Computed values

DFT-HSE06 predicts that the (010) surface of SmBO3 (P-1) (ending in O over O and Sm, from the bulk band edges) (remark: 4f levels left out) has a CBM depth below vacuum of -0.02 eV.

DFT-HSE06 gives the (11-1) surface of Cu2ZnSiSe3S (Cm) (ending in Se over Si, from the bulk band edges) a CBM depth below vacuum of 4.25 eV.